[PET-MAD (a learned potential, unrelaxed)] sample 21 of the junction between Si0.5Ge0.5 and amorphous Ti0.50(Si,Ge)0.50 with S-for-Ge substitution in plane 1 (site 3, first coordination shell: 1 Ti, 3 Si): segregation energy E_seg from the bulk = -1.49 eV
[PET-MAD (a learned potential, unrelaxed)] substitutional B dopant on the Si site with 6 Ti and 3 Si neighbours (site 10) in an amorphous Ti0.33(Si,Ge)0.67 contact layer on Si0.5Ge0.5 (sample 2): segregation energy E_seg from the bulk = -0.693 eV
[HSE06 + SOC] aluminum dopant at void site 1, surrounded by 2 Ti and 6 Si atoms, in an amorphous Ti0.50Si0.50 contact layer on silicon (wide sample 3): segregation energy E_seg from the bulk = -0.665 eV, change in electron Schottky barrier height = 0.00229 eV
[r2SCAN (VASP, relaxed)] As for Si in plane 5 (site 1, with 3 Ge and 1 Si as neighbours) at a contact of amorphous Ti0.50(Si,Ge)0.50 on Si0.5Ge0.5, sample 13: segregation energy E_seg from the bulk = -0.543 eV, change in electron Schottky barrier height = -0.835 eV, dopant-induced volume change ΔV = 4.36 Å^3
[PET-MAD (a learned potential, unrelaxed)] substitutional Sb on Ge site 1, coordinated by 1 Ti, 1 Ge and 3 Si, in atomic layer 1 of the Si0.5Ge0.5/amorphous Ti0.62(Si,Ge)0.38 interface (sample 1): segregation energy E_seg from the bulk = -0.546 eV
[PET-MAD (a learned potential, unrelaxed)] Ga in a film-side void at the interface of amorphous Ti0.33(Si,Ge)0.67 on Si0.5Ge0.5 (sample 1, site 1, coordinated by 4 Ge and 1 Si): segregation energy E_seg from the bulk = 0.99 eV
[PET-MAD (a learned potential, unrelaxed)] In for Si in the film (site 2, with 4 Ti and 4 Si as neighbours) at a contact of amorphous Ti0.50Si0.50 on Si, sample 3: segregation energy E_seg from the bulk = -0.236 eV
[r2SCAN (VASP, relaxed, k points: 4, spin orbit: False)] Sn substituting for Si on the film side of the interface between Si and amorphous Ti0.50Si0.50 (sample 23, site 3, coordinated by 5 Ti and 2 Si): segregation energy E_seg from the bulk = -0.418 eV, change in electron Schottky barrier height = -0.037 eV, dopant-induced volume change ΔV = 4.35 Å^3
[r2SCAN (VASP, relaxed)] substitutional B on Si site 1 of plane 3, with 4 Si nearest neighbors, in sample 10 of an amorphous Ti0.50Si0.50 contact to Si: segregation energy E_seg from the bulk = -0.553 eV, change in electron Schottky barrier height = 0.591 eV, dopant-induced volume change ΔV = -11.4 Å^3
[HSE06 + SOC] sample 13 of silicon contacted by amorphous Ti0.50Si0.50 with the Si atom at site 2 of plane 1 (adjacent to 2 Ti and 3 Si) replaced by Se: segregation energy E_seg from the bulk = -1.52 eV, change in electron Schottky barrier height = -0.171 eV
[r2SCAN (VASP, relaxed)] substitutional P on Si site 1 of plane 3, with 4 Si nearest neighbors, in sample 3 of an amorphous Ti0.50Si0.50 contact to Si: segregation energy E_seg from the bulk = -0.206 eV, change in electron Schottky barrier height = -0.0867 eV, dopant-induced volume change ΔV = 4.22 Å^3
[HSE06 + SOC] substitutional Ga on Si site 1 of plane 4, with 4 Si nearest neighbors, in sample 6 of an amorphous Ti0.50Si0.50 contact to Si: segregation energy E_seg from the bulk = -0.574 eV, change in electron Schottky barrier height = 0.774 eV
[r2SCAN (VASP, relaxed)] P for Si in the film (site 5, with 8 Ti and 1 Ge as neighbours) at a contact of amorphous Ti0.62(Si,Ge)0.38 on Si0.5Ge0.5, sample 1: segregation energy E_seg from the bulk = -1.58 eV, change in electron Schottky barrier height = -0.0153 eV, dopant-induced volume change ΔV = -0.546 Å^3
[r2SCAN (VASP, relaxed)] Se for Si in plane 2 (site 1, with 2 Ge and 2 Si as neighbours) at a contact of amorphous Ti0.50(Si,Ge)0.50 on Si0.5Ge0.5, wide sample 4: segregation energy E_seg from the bulk = -1.27 eV, change in electron Schottky barrier height = -0.0334 eV, dopant-induced volume change ΔV = 8.68 Å^3
[r2SCAN (VASP, relaxed)] substitutional P on Si site 1 of plane 3, with 4 Si nearest neighbors, in sample 3 of an amorphous Co0.50Si0.50 contact to Si: segregation energy E_seg from the bulk = -0.717 eV, change in electron Schottky barrier height = -0.662 eV, dopant-induced volume change ΔV = -1.70 Å^3
[r2SCAN (VASP, relaxed)] substitutional Sn on Si site 1 of plane 4, with 4 Si nearest neighbors, in sample 3 of an amorphous Pt0.50Si0.50 contact to Si: segregation energy E_seg from the bulk = 0.0281 eV, change in electron Schottky barrier height = -0.0218 eV, dopant-induced volume change ΔV = 7.18 Å^3